Simulation summary

ordered Sn0.5Si0.5O2 (F-43m), at 5 GPa / PBE+SOC (remark: doubtful) / harmonic mean of the directional hole effective masses: 2.617 mₑ
hexagonal cadmium sulfide / LDA / harmonic mean of the directional hole effective masses: 0.287 mₑ [experimental value: hole mass 0.8 m_e (wurtzite)]
ordered Sn0.5Ge0.5O (P21/m) / rev-vdW-DF2 / harmonic mean of the directional hole effective masses: 0.561 mₑ
ordered Ba0.5Sr0.5ZrO3 (Amm2), strained +3% in shear between [010] and [001] / PBEsol (remark: doubtful) / harmonic mean of the directional hole effective masses: 1.488 mₑ
MgCd2Se3 (Imm2) / SCAN / harmonic mean of the directional hole effective masses: 0.385 mₑ
ordered In0.2Ga0.8As (I-4) / PBEsol (remark: doubtful: the gap is so narrow that the bands may be inverted) / harmonic mean of the directional hole effective masses: 0.042 mₑ
K2TiAs2 (Ibam) / PBE (remark: doubtful) / harmonic mean of the directional hole effective masses: 0.357 mₑ
cubic calcium zirconate (Pm-3m), at 1.5 GPa / PBE (remark: doubtful) / harmonic mean of the directional hole effective masses: 1.251 mₑ
ScYN2 (scandium yttrium nitride) (P3m1) / PBE / harmonic mean of the directional hole effective masses: 0.460 mₑ / Voigt–Reuss–Hill shear modulus: 50.01 GPa / Young's modulus (Voigt–Reuss–Hill average): 133.0 GPa / c11: 184.7 GPa / c12: 137.2 GPa
LaAgO2 (lanthanum silver oxide) (R-3m) / PBE (remark: doubtful) / harmonic mean of the directional hole effective masses: 1.306 mₑ
ScYAl2O6 (scandium yttrium aluminum oxide) (P-3m1), +1.6% equibiaxial strain in (11-20) / PBEsol / harmonic mean of the directional hole effective masses: 1.171 mₑ / strain energy per atom: 5.216 meV/atom / mean in-plane stress (negative in compression): 4.872 GPa
GeSi3 (Cm), +1.5% uniaxial strain along [100] / GFN1-xTB (tight binding) / harmonic mean of the directional hole effective masses: 0.257 mₑ / strain energy per atom: 1.792 meV/atom / applied uniaxial stress (σ > 0 for tension): 1.696 GPa
Mg2Zn3O5 (Imm2), -0.5% biaxial strain in the (001) plane / PBEsol / harmonic mean of the directional hole effective masses: 1.182 mₑ / strain energy per atom: 0.215 meV/atom / mean in-plane stress (negative in compression): -0.501 GPa
Sc5AlN6 (P-6m2) / PBEsol / harmonic mean of the directional hole effective masses: 0.360 mₑ / Voigt–Reuss–Hill shear modulus: 73.28 GPa / Young's modulus (Voigt–Reuss–Hill average): 192.8 GPa / νH: 0.316
yttrium tantalate (YTaO4) (Cmmm) / LDA / harmonic mean of the directional hole effective masses: 2.302 mₑ
ZnGeO2 (P4mm) / PBE (remark: doubtful) / harmonic mean of the directional hole effective masses: 1.022 mₑ
ordered Ga0.5Al0.5Sb0.25As0.75 (Fmm2), strained +1.8% in shear between [001] and [010] / WC / harmonic mean of the directional hole effective masses: 0.141 mₑ
ordered Si0.5Sn0.5 (F-43m), +2% uniaxial deformation along [111], cell otherwise fixed / PBE (remark: doubtful: the gap is so narrow that the bands may be inverted) / harmonic mean of the directional hole effective masses: 0.040 mₑ
zinc silicon nitride (ZnSiN2) (P21/c) / PBE (remark: doubtful) / harmonic mean of the directional hole effective masses: 1.193 mₑ
Ga2Al3P2As3 (Imm2), -3% biaxial strain in the (100) plane / PBE / harmonic mean of the directional hole effective masses: 0.238 mₑ / strain energy per atom: 20.00 meV/atom / mean in-plane stress (negative in compression): -4.803 GPa
W2SSe3 (P3m1) / r²SCAN / harmonic mean of the directional hole effective masses: 0.735 mₑ
cubic ZrO2 (Fm-3m), at 3 GPa / PBEsol / harmonic mean of the directional hole effective masses: 0.700 mₑ
Mg2PBr (R3m) / PBE+D3(BJ) (remark: doubtful) / harmonic mean of the directional hole effective masses: 0.392 mₑ
ordered Mg0.375Cd0.125Zn0.5Te (Pm) / PBE / harmonic mean of the directional hole effective masses: 0.292 mₑ